When the transition state for diffusion of F into the Al-terminated θ-CuAl2(001) surface (the most weakly bound atom of an adsorbed layer of 9.6 F atoms/nm² (7 per cell), with the others left on the surface, between its most stable site up to 2.15 Å deep and that 2.15 to 5 Å deep) is calculated with rev-vdW-DF2 (remark: the layer reconstructs the surface, and other reconstructions may be lower; a whole plane shifted sideways, so it may depend on the slab's size; the saddle leads to a state with a displaced host atom), the distance from F to the nearest Al is 1.83 Å and the Bader charge of F is -1.02 e.